With hybrid DFT (HSE06), we obtain for layered NbLiO₂ (-3% uniaxial strain parallel to [112̄0]) a calculated bandgap energy of 2.21 eV.

With HSEsol, we obtain for MoZr₂ (Fmmm, no. 69) a calculated bandgap energy of 0.00 eV.

With HISS+SOC, we obtain for MoSnS₄ (Cm, no. 8) (keeping the SnMoSe₄ lattice) a calculated bandgap energy of 0.00 eV.

Calculations on PtRuO₄ (Cmmm, no. 65) (P = 4 GPa) with hybrid DFT (HSE06) yield a calculated bandgap energy of 0.00 eV.

Calculations on KClF (I4/mmm, no. 139) with hybrid DFT (HSE06) yield a calculated bandgap energy of 4.66 eV.

Calculations on HfCuAgSe₃ (Cmcm, no. 63) (keeping the InCuHfSe₃ lattice) with hybrid DFT (HSE06) yield a calculated bandgap energy of 0.79 eV.

Calculations on Hg₂BeMgS₄ (I4̄2m, no. 121) with GLLB-SC yield a calculated bandgap energy of 2.28 eV.

Calculations on K₂SiAs₂ (Ibam, no. 72) with r²SCAN50 yield a calculated bandgap energy of 3.88 eV.

With PBEsol+DMFT, we obtain for Mo₂W₂S₇Se (P3m1, no. 156) ((0001)-plane biaxial strain: +1.5%) a calculated bandgap energy of 0.32 eV.

Calculations on 3R-MoS2 (R3m) (+2.4% shear strain between [1-100] and [0001]) with HSE06+D3 yield a calculated bandgap energy of 1.57 eV.

Calculations on KInC2O6 (R-3) (-0.8% biaxial strain in the (0001) plane) with evGW0@r²SCAN yield a calculated bandgap energy of 6.87 eV.

With DFT (r2SCAN), we obtain for NaSbSe₂ (R3̄m, no. 166) a calculated bandgap energy of 0.93 eV. Experimentally, NaSbSe2 (Fm-3m) has a band gap of 1.3 eV (298 K, approximate).

With TPSS, we obtain for Hf₃SnCGe₃ (P3m1, no. 156) (keeping the SnPb₃CGe₃ lattice) a calculated bandgap energy of 0.00 eV.

Calculations on AlHf₂ (I4/mcm, no. 140) (keeping the Hf₂Si lattice) with OFR2 yield a calculated bandgap energy of 0.00 eV.

With HISS, we obtain for MgZnS2 (I-42d) (+3% uniaxial strain along [110]) a calculated bandgap energy of 4.38 eV.

Calculations on Pd₃Se₂ (R32, no. 155) (P = 10 GPa) with DFT-PBEsol yield a calculated bandgap energy of 0.00 eV.

With HISS, we obtain for Ti₄GeC₂P (P6̄m2, no. 187) (keeping the Hf₄GeC₂P lattice) a calculated bandgap energy of 0.00 eV.

Calculations on CuPtMo₆ (Pm3̄, no. 200) with HSE03 yield a calculated bandgap energy of 0.00 eV.

With SCAN, we obtain for ZnAu₂SiTe₄ (I4̄, no. 82) a calculated bandgap energy of 0.00 eV.

Calculations on GaCdCuS₃ (Cm, no. 8) with PBE0 yield a calculated bandgap energy of 2.11 eV.

With hybrid DFT (HSE06), we obtain for V₃HfN₂ (Amm2, no. 38) (keeping the HfZr₃N₂ lattice) a calculated bandgap energy of 0.00 eV.

With HSEsol, we obtain for AlAuZr (P6₃/mmc, no. 194) a calculated bandgap energy of 0.00 eV.

Calculations on ZrTaSi (Fmmm, no. 69) with hybrid DFT (HSE06) yield a calculated bandgap energy of 0.00 eV.

With DFT (r2SCAN), we obtain for Ga₄LaSr (I4̄m2, no. 119) a calculated bandgap energy of 0.00 eV.